Calculated properties

Si diffusion step along Si⁰–Si²⁺–O in SiO2/Si(110) interface model D (entry 5, d(Si–Si) = 2.35 Å, ∠Si–O–Si = 123°) at strain ε = -0.1% / r2SCAN (VASP, on a learned potential's structure, mesh: 2) / hopping barrier 1.81 eV
a (11-21) grain boundary in Ru with C in hole 2 / r2SCAN / grain boundary segregation energy per defect -0.63 eV / grain boundary excess energy 0.54 J m-2 / volume expansion per unit boundary area 0.353 Å / specific resistance 0.657 fΩ m²
Rb hopping along NH(for O)-Si⁴⁺-O in amorphous SiO2, model A (around 116: Si-O-Si 154° and 141°) / HSE06 / energy difference for the hop (final minus initial) 0.790 eV
a Σ5(210) grain boundary in Cu with its roomy atom taken out, in a 2-fold cell / r2SCAN (CP2K, on a learned potential's structure, mesh ang: 28, transmission mesh ang: 130) / specific resistance 0.292 fΩ m²
atomic oxygen on the Pd monolayer supported on Pt(111) / RPA (VASP, free layers: 2, layers: 4) / ΔE_ads(O, θ = 1/4 ML) -1.29 eV / differential Ead of O (θ from 1/4 to 1/2 ML) -0.71 eV
O/Rh(111) (ε = -3.5%) / the mean of r2SCAN and BEEF-vdW / ΔE_ads(O, θ = 1/4 ML) -1.87 eV / differential Ead of O (θ from 1/4 to 1/2 ML) -1.36 eV / O adsorption energy (θ = 1/2 → 1 ML) 0.03 eV / ΔΦ at 1/4 ML 0.73 eV / perpendicular stretch frequency ν⊥ of O adatoms at 1/4 ML 515 1/cm / ΔE for exchanging the top two layers in the presence of oxygen 0.00 eV atom⁻¹
(210) symmetrical tilt boundary (Σ = 5) in molybdenum / HSE06 (VASP, on a learned potential's structure, coarse mesh) / grain boundary excess energy 2.482 J m-2
O_ads on Pd(111) (O2 dose 1 L, dosing temperature 700 K) / kinetic Monte Carlo on PET-MAD (a learned potential) / O* coverage 0.23 ML
Σ5 twist (100) grain boundary in Cu with S in hole 3 and its tight atom taken out / r2SCAN / grain boundary segregation energy per defect -1.09 eV / volume expansion per unit boundary area 0.710 Å
Σ5(310) rhodium grain boundary with carbon occupying interstitial position 1 / r2SCAN / grain boundary segregation energy per defect -0.68 eV / grain boundary excess energy 1.01 J m-2 / volume expansion per unit boundary area 0.550 Å / specific resistance 0.516 fΩ m²
Σ3(111) grain boundary in W with substitutional S at the tight site (2-fold supercell) / PET-MAD (a learned potential) / grain boundary segregation energy per defect -2.56 eV / volume expansion per unit boundary area 0.533 Å
3-fold supercell of the rhodium Σ = 19 (331) grain boundary (form II) with H occupying interstice 2 and O in place of the tightly packed host atom / r2SCAN / grain boundary segregation energy per defect -0.54 eV / grain boundary excess energy 1.03 J m-2 / volume expansion per unit boundary area 0.569 Å / specific resistance 0.545 fΩ m²
the insertion of GaH into H3CH2Si-NH2 / ωB97M-V (Psi4) / energy of the insertion transition state relative to the free reactants 83.43 kJ mol⁻¹
B in a void of the film (site 1, with 2 Ti and 4 Si as neighbours) at a contact of amorphous Ti0.50Si0.50 on Si, wide sample 8 / a tunnelling model on HSE06+SOC / log base 10 of the area-specific contact resistance in Ω cm² -8.60
jump of Pt along the O-Si⁴⁺-O unit around site 18 (Si-O-Si bond angles of 137° and 153°) in Si(110)-SiO2 interface model G at a strain of -0.1% / PET-MAD (a learned potential, repeats: 2x2x1) / energy difference for the hop (final minus initial) 1.38 eV
P for Si in plane 2 (site 1, with 2 Ge and 2 Si as neighbours) at a contact of amorphous Ti0.62(Si,Ge)0.38 on Si0.5Ge0.5, sample 1 / r2SCAN / excess volume introduced by the dopant -1.32 Å³ / energy retained once the dopant has been removed -4e-05 eV / abs(ΔV) remaining after removal of the dopant 0.15 Å³
O2 on Co_ML/Cu(111) (θO = 3/8 ML, O away from the pair) / the mean of r2SCAN and BEEF-vdW / activation energy for O2 dissociation 0.00 eV / E_ads(O2, dissociative) -3.43 eV / WF before O2 adsorption 6.07 eV
P-doped a-Ti0.50Si0.50/Si contact (sample 6, dopant on Si site 13 in the film, coordination 6 Ti + 2 Si) / HSE06+SOC / segregation energy with respect to a bulk site -0.98 eV / change in electron Schottky barrier height -0.022 eV
sample 4 of the junction between amorphous Ti0.50(Si,Ge)0.50 and the underlying Si0.5Ge0.5 with one B atom in an interstice of the film (site 3, coordination shell of 1 Ti, 2 Ge and 1 Si) / r2SCAN (our DFT code, unrelaxed) / segregation energy with respect to a bulk site 0.42 eV / change in electron Schottky barrier height 0.001 eV
Ge hopping along Si⁴⁺-S(for O)-Si⁴⁺ in amorphous SiO2, model B (across 9: Si-O-Si 129°) at -3.9% strain with charge +1 / HSE06 / energy difference for the hop (final minus initial) 0.150 eV
Σ19(331) grain boundary in Cu with O for its roomy atom and its tight atom taken out, in a 2-fold cell / r2SCAN (CP2K, on a learned potential's structure, mesh ang: 28, transmission mesh ang: 130) / specific resistance 0.776 fΩ m²
Sn for Si in plane 4 (site 1, with 4 Si as neighbours) at a contact of amorphous Mo0.33Si0.67 on Si, sample 3 / r2SCAN / excess volume introduced by the dopant 6.63 Å³ / energy retained once the dopant has been removed 0.00098 eV / abs(ΔV) remaining after removal of the dopant 0.44 Å³
Ga substituting for Si in plane 2 (site 1, 4 Si neighbors) at the a-Ti0.50Si0.50/Si interface, sample 14 / HSE06+SOC / segregation energy with respect to a bulk site -1.04 eV / change in electron Schottky barrier height 0.182 eV
O_ads on Pt(111) (O2 dose 3 L, dosing temperature 350 K) / kinetic Monte Carlo on BEEF-vdW (VASP) / O* coverage 0.00 ML
Ga for Si in plane 2 (site 2, with 2 Ge and 2 Si as neighbours) at a contact of amorphous Ti0.50(Si,Ge)0.50 on Si0.5Ge0.5, sample 3 / HSE06+SOC / segregation energy with respect to a bulk site -0.68 eV / change in electron Schottky barrier height 0.170 eV
As atom moving along the interfacial Si(II)–O–Si(IV) linkage (across 15, 142° Si–O–Si angle) in Si(001)/SiO2 with interface roughness / HSE06 / formation energy with the atom's chemical potential taken in crystalline Si 1.67 eV
aluminum impurity occupying silicon site 6, surrounded by 9 Ti, in an amorphous Ti0.62Si0.38 contact layer on silicon (sample 2) / a tunnelling model on HSE06+SOC / log base 10 of the area-specific contact resistance in Ω cm² -8.54
S hopping along Si⁰-Si¹⁺-O at a Si(111)/SiO2 interface, model C (entry 30: Si-Si 2.53 Å, Si-O-Si 135°) / HSE06 (VASP, on a learned potential's structure, mesh: 2) / energy difference for the hop (final minus initial) 4.21 eV
oxygen on Os(0001), after 3 L of O2 at 200 K / BEEF-vdW (VASP) / differential E_ads(O) at final coverage -1.65 eV / average adsorption energy E_ads per oxygen adatom -2.04 eV
O2 on an Os(0001)-supported Pd monolayer with no preadsorbed species / the mean of r2SCAN and BEEF-vdW / activation energy for O2 dissociation 0.46 eV / E_ads(O2, dissociative) -1.09 eV / WF before O2 adsorption 5.10 eV
Rh Σ3(111) with P_i at GB site 1 / LDA (VASP, on a learned potential's structure, mesh ang: 32) / grain boundary segregation energy per defect -0.11 eV
O/Th(111) (ε = -3%) / BEEF-vdW (VASP, free layers: 2, k points: 12, layers: 4, spin orbit: False) (remark: may be unconverged) / ΔΦ at 1/4 ML 0.05 eV